With rev-vdW-DF2, we obtain for an ordered monolayer of the thiol C8H18S (R-SH → RS* + H*, R = octyl, H* on a surface anion) on bare (-111) surface of the monoclinic polymorph of HfO2 (4.58 molecules per square nanometre, with 2 in the computational cell) (remark: this kind of calculation missed its lab check; such changes were mostly too negative; protons moved, so the layer isn't quite the equation's product) a ΔΦ (vacuum level shift, no band bending) of -0.72 eV.
Calculations on an In atom (bonded to 6 O; 3.40 Å from the defect) at interstitial H (charge -1; as H on metal; nearest metals In at 1.8 Å, In at 2.0 Å, In at 3.3 Å, Zn at 3.4 Å and Ga at 3.4 Å) in low-density amorphous structure of InGaZnO4 at 5.53 grams per cubic centimetre with r2SCAN (remark: not checked against measurements; a learned potential made the glass; usually not the lowest form at this charge; without the cell's charged background, about 0.2 eV higher per unit of positive charge; with the core hole its sign may differ) yield a ΔEB(In 1s, initial state) with respect to the pristine-film In average of -0.21 eV and an initial-state chemical shift of the In 1s XPS binding energy from the same atom's defect-free value of -0.08 eV.
With r2SCAN, we obtain for a molecule of O2 occupying an interstice in an amorphous oxide of In and Ga in the atomic ratio 1:1 (next to a void, where at charge 0 it settles as molecular O2 in the triplet state, both O atoms lacking bonds to metal cations) (remark: a learned potential made the glass; not checked against measurements, and a related check on crystals missed; one site in one model) an effective correlation energy U of 0.03 eV.
Calculations on the nearest metal to an H on metal at an O vacancy holding one H (charge -1; with two electrons trapped on metals) in amorphous indium gallium oxide with an atomic In:Ga ratio of 1:5 with LAK ΔSCF on r²SCAN geometries (remark: not checked against measurements; a learned potential made the glass; some sites include a lasting rearrangement of the glass; most sites are probably less stable than at charge +1) yield a 1σ width of the Ga 2p core-level shift (CLS) distribution for the 6 sites where that species is Ga of 0.19 eV.
With optB88-vdW//rev-vdW-DF2, we obtain for an adlayer of EtCp on Ni(111) (slab cell with a surface area of 0.85 nm²) (remark: not checked against measurements) an adlayer formation energy per adsorbate at 1.2/nm², with gaseous CH4 and H2 as reference states of 5.27 eV, an adlayer formation energy per adsorbate at 2.4/nm², with gaseous CH4 and H2 as reference states of 5.46 eV and an adlayer formation energy per adsorbate at 3.5/nm², with gaseous CH4 and H2 as reference states of 6.00 eV.
Calculations on the reaction Ge-H* + GeCl4 → Ge-Cl* + GeHCl3 on Ge(100)-(2×1), with one H on each dimer atom (1.28 nm² cell, gas at 10 Pa) with transition-state theory on optB88-vdW//r²SCAN+rVV10 (remark: r2SCAN+rVV10 missed its lab check on sticking probabilities; with estimated vibrations) yield a common logarithm of the net per-site reaction rate in s⁻¹ at 150 °C, competition from other reactions ignored of -6.0, a common logarithm of the net per-site reaction rate in s⁻¹ at 250 °C, competition from other reactions ignored of -4.7, a common logarithm of the net per-site reaction rate in s⁻¹ at 350 °C, competition from other reactions ignored of -3.8 and a common logarithm of the net per-site reaction rate in s⁻¹ at 450 °C, competition from other reactions ignored of -3.2.
Calculations on the gas-phase ion-pair formation e⁻ + Ru(C6H6)(chd) → Ru(C6H6)⁻ + chd⁺ + e⁻ (chd: 1,3-cyclohexadiene) with PBE0-D3(BJ)//ωB97X-D3(BJ) (remark: not checked against measurements) yield a thermodynamic energy threshold E_thr at 0 K of 10.87 eV.
Calculations on Mo((CH3)3CN)2(N(CH3)2)2 adsorbed on Mo(321) precovered with 5.4 Al per nm² (slab cell with a surface area of 1.67 nm²) with rev-vdW-DF2 (remark: this method missed its lab check on clean surfaces) yield an energy of adsorption (negative = exothermic) of -2.97 eV.